| compound | case | functional | remark | free-electron-to-donor ratio n/N$_D$ |
|---|---|---|---|---|
| bulk ZnO (P63mc) in which boron occupies 2.78% of the zinc positions (impurity density 1.2×10²¹ cm⁻³) | periodic dopants in the neutral charge state, lattice vectors of the r2SCAN-relaxed undoped host, spin-orbit effects omitted | TASK on r²SCAN geometries | not checked against measurements | 1 |